Crystal & System & Functional & Remark & Result \\
\hline
the transition state of the gas-phase protolysis BCl2CH3 + HCl → BCl3 + CH4 & singlet path & ωB97X-D3(BJ) & - & absolute value of the imaginary frequency 1092 cm^-1; d(B–H) of the additional bond between the reactants 1.46 Å; MBO of the extra B–H bond between the two reactants 0.19; Hirshfeld charge of the first reactant fragment -0.04 e \\
Mg-doped tetragonal (P42/nmc) Hf0.25Zr0.75O2 with Mg on 6.25% of cation sites and compensating vacancies on 3.12% of O sites & fully relaxed, single Zr23Hf7Mg2O62 SQS & r2SCAN+rVV10 & not checked against measurements & Hill-averaged bulk modulus 188 GPa; shear modulus (Voigt–Reuss–Hill average) 68 GPa \\